Calculated properties

CaZn3 (space group Pm-3m) was studied in hybrid DFT (HSE06), where its density of states within about 0.2 eV of the Fermi level equals 0.426 states/eV per atom and its mean Fermi velocity equals 9.088 10⁵ m/s. Y2Co2Cu (space group Immm) (in the unit cell of Y2Ir2Cu) was studied in DFT (r2SCAN) (remark: doubtful; without LO-TO splitting), where its highest zone-center phonon equals 230 cm-1. Nb2Co (space group Fmmm) was studied in RPA@r²SCAN (remark: doubtful: it includes the strain energy of another functional's geometry), where its formation energy equals 0.03 eV/atom. Within DFT (LDA), In4BP5 (space group R3m) is found to have a density of states within about 0.2 eV of the Fermi level of 0.034 states/eV per atom. AuGeTaO5 (space group C2/c) (in the unit cell of AgGeTaO5) was studied in DFT (r2SCAN), where its mean distance to the nearest neighbour equals 1.880 Å and its mean distance from the Au site to its 7 nearest neighbours equals 2.592 Å. Within BEEF-vdW, HfNiAg (space group I4mm) is found to have a density of states within about 0.2 eV of the Fermi level of 0.385 states/eV per atom, a mean Fermi velocity of 4.953 10⁵ m/s, a Drude plasma energy (mean over directions) of 4.104 eV, a Drude plasma energy (in the basal plane) of 4.437 eV, a Drude plasma energy (along c) of 3.339 eV and a resistivity times mean free path, ρλ (mean over directions) of 15.59 10⁻¹⁶ Ω m². ordered Ga0.5Al0.5N (space group Pmmn) was studied in DFT-PBEsol (remark: without LO-TO splitting), where its highest zone-center phonon equals 675 cm-1. CdZnGeSe4 (space group I-4) (uniaxial strain ∥ [100]: +2.4%) was studied in DFT-PBEsol (remark: doubtful), where its mean electronic relative permittivity equals 8.703 and its long-wavelength refractive index (mean over directions) equals 2.950. Within DFT (r2SCAN), Ba2HfPdO6 (space group Fm-3m) is found to have a lowest optical phonon at the zone centre (negative if imaginary) of 122.8 cm⁻¹, a mean lattice thermal conductivity at 300 K of 8.279 W/(m K) and a mean lattice thermal conductivity at 300 K with a single isotope of each element of 8.341 W/(m K). Within DFT (r2SCAN), PtRh5 (space group P-62m) is found to have a resistivity times mean free path, ρλ (along c) of 2.878 10⁻¹⁶ Ω m². RbCsO (space group F-43m) was studied in DFT-PBEsol, where its bulk modulus equals 26 GPa. NaLiSrBr4 (space group Cm) (at 4 GPa) was studied in DFT (r2SCAN), where its lowest optical phonon at the zone centre (negative if imaginary) equals 43.24 cm⁻¹.